DFT results

When LaCu2Sn2 [P21/m] is calculated with DFT (r2SCAN), the E_form is -0.50 eV per atom.
When Ta1 Te4 W1 [Cm] is calculated with r²SCAN+rVV10, the ε2^inter(3 eV) is 11 and the ε2^inter(5 eV) is 13.